Computed values

Task: estimate the r²SCAN result for an In atom (bonded to 6 O; 2.43 Å from the defect) at interstitial H (charge +1; as a hydroxyl; nearest metals In at 2.4 Å, In at 2.4 Å, In at 2.7 Å, Ga at 2.7 Å and Ga at 2.9 Å) in amorphous In-Ga mixed oxide with a molar In-to-Ga ratio of 2:1 (remark: not checked against measurements; a learned potential made the glass; without the cell's charged background, about 0.2 eV higher per unit of positive charge; with the core hole its sign may differ).
Answer: initial-state In 1s core-level binding energy shift relative to the In average in the defect-free film 0.32 eV and initial-state In 1s core-level binding energy shift relative to the same atom in the defect-free structure 0.17 eV

Task: estimate the r²SCAN result for an In atom (bonded to 5 O; to 6 O without the defect; 2.36 Å from the defect) at an O vacancy holding one H (charge +1; as H on metal; the missing O was bonded to 4 In; nearest metals In at 1.9 Å, In at 2.4 Å, In at 2.4 Å, In at 2.8 Å and Zn at 3.5 Å) in amorphous In-Zn mixed oxide with a molar In-to-Zn ratio of 2:1 (remark: not checked against measurements; a learned potential made the glass; without the cell's charged background, about 0.2 eV higher per unit of positive charge; with the core hole its sign may differ).
Answer: initial-state In 1s core-level binding energy shift relative to the In average in the defect-free film 0.16 eV and initial-state In 1s core-level binding energy shift relative to the same atom in the defect-free structure 0.32 eV

Q: What does r²SCAN give for an In atom (bonded to 6 O; 3.27 Å from the defect) at interstitial H (charge -1; as a hydroxyl; nearest metals Ga at 2.7 Å, Ga at 2.7 Å, In at 2.8 Å, In at 2.8 Å and Ga at 3.2 Å) in amorphous In-Ga mixed oxide with a molar In-to-Ga ratio of 3:1 (remark: not checked against measurements; a learned potential made the glass; metals trap two of the electrons, and in HSE06 such forms are almost never as stable as charge +1; includes a lasting rearrangement of the glass; without the cell's charged background, about 0.2 eV higher per unit of positive charge; with the core hole its sign may differ)?
A: The initial-state In 1s core-level binding energy shift relative to the In average in the defect-free film is 0.10 eV and the initial-state In 1s core-level binding energy shift relative to the same atom in the defect-free structure is 0.06 eV.